DFT results

GGA-PBEsol predicts that Ta on Si's site paired with one Si vacancy in Ta2Si in I4/mcm (remark: the same calculation in r2SCAN missed its lab check on diffusion in compounds; a lower path may exist) has a migration barrier (in the basal plane) of 6.28 eV and an activation energy of diffusion, formation plus migration (in the basal plane, stoichiometric crystal at 300 °C) of 11.19 eV.
GGA-PBEsol gives diffusion of the Si self-interstitial along the coincidence interface of C54 TiSi2(001) with Ru(0001) (matched at 1:3 surface cells, rotated by 29.9°, Ru strained by 2% and 1.4%, with a the shortest axis and c the longest) (remark: the same calculation in r2SCAN missed its lab check; an idealized interface) a migration barrier (along [110]) of 0.13 eV, a migration barrier (in the plane, perpendicular to [110]) of 0.13 eV, a migration barrier in the easiest direction minus the bulk's of 0.03 eV and a migration barrier in the easiest direction minus the bulk's, plus the segregation energy of -0.33 eV.
RPBE gives Va_Ti-mediated In_Ti diffusion in TiN (path: the lowest for long-range travel) (remark: not checked against measurements) a migration barrier of 3.48 eV.
RPBE predicts that Ni_Al-V_Al pair in NiAl in Pm-3m (remark: the same calculation in r2SCAN missed its lab check on diffusion in compounds; its lowest form is Ni vacancy plus 2 × Ni on Al's site) has a migration barrier of 1.82 eV, an activation energy of diffusion, formation plus migration (stoichiometric crystal at 300 °C) of 3.43 eV and a saddle-point energy relative to the unreconstructed defect of 1.31 eV.
GGA-PBEsol predicts that the Ni vacancy on Si-terminated fluorite NiSi2(111) (unreconstructed, termination with the lowest surface energy) (remark: the same calculation in r2SCAN missed its lab check on pure metals' adatoms; a lower path may exist; a lower form of the defect may exist; this ideal face wouldn't be stable in equilibrium) has a migration barrier of 1.78 eV.
r²SCAN predicts that Si vacancy in Mo5Si3 in I4/mcm (remark: this method missed its lab check on diffusion in compounds; a lower path may exist) has a migration barrier (in the basal plane) of 5.75 eV and an activation energy of diffusion, formation plus migration (in the basal plane, stoichiometric crystal at 300 °C) of 7.27 eV.
r²SCAN gives Pt_i diffusion in NiSi in Pnma (lattice parameters b < a < c) (remark: not checked against measurements) a migration barrier (along [010]) of 2.93 eV, a migration barrier (within the (100) plane) of 3.05 eV, a migration barrier (in all three dimensions) of 3.11 eV, a solution energy at the highest saddle (against bulk Pt) of 3.35 eV, an energy of the true interstitial above the lowest form, where it takes a host atom's site of 1.94 eV and a migration barrier as a true interstitial, never resting on a host atom's site of 1.00 eV.
HSE gives Na_i diffusion in Ge (path: the lowest for long-range travel, charge +1) a migration barrier of 0.96 eV.
PBEsol on r2SCAN geometries predicts that Mn_i diffusion in Ta2N in P-31m (remark: not checked against measurements) has a migration barrier (within the (001) plane) of 1.03 eV, a migration barrier (in all three dimensions) of 1.40 eV, a solution energy at the highest saddle (against bulk Mn) of 6.15 eV, an energy of the true interstitial above the lowest form, where it takes a host atom's site of 0.00 eV and a migration barrier as a true interstitial, never resting on a host atom's site of 1.03 eV.
optB86b-vdW on r2SCAN geometries gives vacancy-mediated migration of Na in CoSi2 in Fm-3m (on the Si sublattice, in a pair with one Si vacancy) (remark: not checked against measurements; activation energies built on it missed their lab check) a migration barrier (in all three dimensions) of 2.53 eV and a top of the highest hop in which the guest moves (above the lowest guest-vacancy pair) of 2.55 eV.
GGA-PBEsol predicts that the Ti vacancy on Si/Ti-terminated FeB-type TiSi(010) (ideal cut) (remark: the same calculation in r2SCAN missed its lab check on pure metals' adatoms; this ideal face wouldn't be stable in equilibrium) has a migration barrier (along [001]) of 1.76 eV, an activation energy of diffusion, formation plus migration (along [001], stoichiometric crystal at 300 °C) of 2.31 eV, a migration barrier (across [001]) of 1.74 eV and an activation energy of diffusion, formation plus migration (across [001], stoichiometric crystal at 300 °C) of 2.30 eV.
r²SCAN predicts that Ru vacancy in Ru2Si in Pnma (remark: this method missed its lab check on diffusion in compounds) has a migration barrier (along a) of 1.76 eV, an activation energy of diffusion, formation plus migration (along a, stoichiometric crystal at 300 °C) of 3.24 eV, a migration barrier (along b) of 1.51 eV, an activation energy of diffusion, formation plus migration (along b, stoichiometric crystal at 300 °C) of 2.99 eV, a migration barrier (along c) of 1.76 eV and an activation energy of diffusion, formation plus migration (along c, stoichiometric crystal at 300 °C) of 3.24 eV.
HSE predicts that Ni_i diffusion in GaN (path: the lowest for long-range travel within one plane, charge +2) (remark: not checked against measurements) has a migration barrier of 1.82 eV.
GGA-PBEsol predicts that diffusion of the Ru vacancy along the Σ5 (310)[001] symmetric tilt grain boundary in CsCl-type RuAl (remark: not checked against measurements) has a migration barrier (along [001]) of 0.92 eV, a migration barrier (along [1-30]) of 3.35 eV, a migration barrier in the easiest direction minus the bulk's of -1.28 eV and a migration barrier in the easiest direction minus the bulk's, plus the segregation energy of -2.16 eV.
GGA-PBEsol predicts that Va_Ti-mediated Ge_Ti diffusion in C54 TiSi2 (path: the lowest for long-range travel along one line) (remark: not checked against measurements) has a migration barrier of 3.45 eV.
PBEsol on r2SCAN geometries predicts that Si_i diffusion in WC in P-6m2 (remark: not checked against measurements) has a migration barrier (within the (001) plane) of 2.43 eV, a upper bound on the migration barrier (in all three dimensions) of 5.91 eV and a solution energy at the highest saddle (against bulk Si) of 7.96 eV.
GGA-PBEsol gives Co migration by the vacancy mechanism in Nb in Im-3m (path: the lowest for long-range travel, on Nb's site, paired with a vacancy of Nb) (remark: an unconfirmed saddle) a migration barrier of 1.52 eV.
GGA-PBEsol predicts that the Si vacancy on Si-terminated W5Si3-type W5Si3(101) (lowest-energy surface reconstruction found within the (1×1) cell) (remark: the same calculation in r2SCAN missed its lab check on pure metals' adatoms; a lower path may exist; a lower form of the defect may exist) has a migration barrier (across [-1-11]) of 2.54 eV and an activation energy of diffusion, formation plus migration (across [-1-11], stoichiometric crystal at 300 °C) of 3.13 eV.
r²SCAN predicts that F migration by the interstitial mechanism in monoclinic HfO2 in P21/c (path: the lowest for long-range travel within one plane, charge -1) (remark: not checked against measurements) has a migration barrier of 1.50 eV, a migration volume (positive if pressure raises the barrier) of 12.3 Å³, a slope of the migration barrier with tensile biaxial strain in the (001) plane of -119 meV/% and a slope of the migration barrier with tensile strain under uniaxial stress along [100] of -113 meV/%.
r²SCAN predicts that La_i diffusion in 3C-SiC (path: the lowest for long-range travel, charge +3) (remark: not checked against measurements) has a migration barrier of 3.17 eV, a migration volume (positive if pressure raises the barrier) of 0.7 Å³, a slope of the migration barrier with tensile biaxial strain in the (001) plane (minimum over orientations) of -103 meV/%, a slope of the migration barrier with tensile biaxial strain in the (001) plane (maximum over orientations) of 167 meV/%, a slope of the migration barrier with tensile strain under uniaxial stress along [110] (minimum over orientations) of -55 meV/% and a slope of the migration barrier with tensile strain under uniaxial stress along [110] (maximum over orientations) of 207 meV/%.
HSE predicts that S_i diffusion in monoclinic Ga2O3 (path: the lowest for long-range travel along one line, charge 0) (remark: not checked against measurements) has a migration barrier of 0.47 eV.
RPBE gives diffusion of the interstitial N in bulk CsCl-type RhAl (remark: not checked against measurements) a migration barrier of 0.15 eV.
r²SCAN predicts that Zr migration by the interstitial mechanism in zinc-blende SiGe in F-43m (an ordered alloy, path: the lowest for long-range travel, charge 0) (remark: a doubtful electronic state; not checked against measurements) has a migration barrier of 2.08 eV, a migration volume (positive if pressure raises the barrier) of 11.6 Å³, a slope of the migration barrier with tensile biaxial strain in the (001) plane (minimum over orientations) of -125 meV/%, a slope of the migration barrier with tensile biaxial strain in the (001) plane (maximum over orientations) of -53 meV/%, a slope of the migration barrier with tensile strain under uniaxial stress along [110] (minimum over orientations) of -120 meV/% and a slope of the migration barrier with tensile strain under uniaxial stress along [110] (maximum over orientations) of 44 meV/%.
RPBE on r2SCAN geometries gives vacancy-mediated migration of Si in Ti2N in P42/mnm (on the Ti sublattice, in a pair with one Ti vacancy) (remark: not checked against measurements; activation energies built on it missed their lab check) a migration barrier (in all three dimensions) of 2.06 eV and a top of the highest hop in which the guest moves (above the lowest guest-vacancy pair) of 1.98 eV.
r²SCAN gives the Al adatom on Al/Y-terminated D019 Al3Y(10-10) (unreconstructed, termination with the lowest surface energy) (remark: this method missed its lab check on pure metals' adatoms) a migration barrier (along [001]) of 1.37 eV, an activation energy of diffusion, formation plus migration (along [001], stoichiometric crystal at 300 °C) of 1.56 eV, a migration barrier (across [001]) of 2.51 eV and an activation energy of diffusion, formation plus migration (across [001], stoichiometric crystal at 300 °C) of 2.69 eV.
r²SCAN predicts that Va_Ru-mediated Al_Ru diffusion in Ru (path: the lowest for long-range travel) has a migration barrier of 2.11 eV.
r²SCAN predicts that migration of the Hf vacancy in HfB2 in P6/mmm (self-diffusion) (remark: not checked against measurements; activation energies built on it missed their lab check) has a migration barrier (within the (001) plane) of 6.67 eV and a upper bound on the migration barrier (in all three dimensions) of 8.99 eV.
GGA-PBEsol gives N_i diffusion in rutile GeO2 in P42/mnm (path: the lowest for long-range travel, charge +1) (remark: not checked against measurements) a migration barrier of 0.92 eV, a migration volume (positive if pressure raises the barrier) of 0.2 Å³, a slope of the migration barrier with tensile biaxial strain in the (001) plane of -44 meV/%, a slope of the migration barrier with tensile strain under uniaxial stress along [100] (minimum over orientations) of -48 meV/% and a slope of the migration barrier with tensile strain under uniaxial stress along [100] (maximum over orientations) of 26 meV/%.
r²SCAN predicts that W_i diffusion in Ti3SiC2 in P63/mmc (remark: not checked against measurements) has a migration barrier (within the (001) plane) of 0.53 eV and a solution energy at the highest saddle (against bulk W) of 3.18 eV.
RPBE on r2SCAN geometries gives Mg migration by the interstitial mechanism in TaSi2 in P6222 (remark: not checked against measurements) a migration barrier (along [001]) of 0.99 eV, a migration barrier (in all three dimensions) of 1.11 eV and a solution energy at the highest saddle (against bulk Mg) of 6.10 eV.
HSE06 on r2SCAN geometries predicts that vacancy-mediated migration of Ru in MoN in Pnma (on the Mo site, paired with a V_Mo, axes b < c < a) (remark: not checked against measurements; the perfect host can distort, which makes this less sure; a lower path may be missing; a hybrid on so coarse a k-mesh is unreliable in a metal; activation energies built on it missed their lab check) has a migration barrier (along [010]) of 2.38 eV.
DD-PBE0 predicts that diffusion of the Ge interstitial or interstitialcy along the Σ5 (210)[001] symmetric tilt grain boundary in diamond-cubic Si (defect charge state 0) (remark: not checked against measurements) has a migration barrier (along [001]) of 0.76 eV, a migration barrier (along [1-20]) of 1.01 eV, a migration barrier in the easiest direction minus the bulk's of 0.21 eV and a migration barrier in the easiest direction minus the bulk's, plus the segregation energy of -1.15 eV.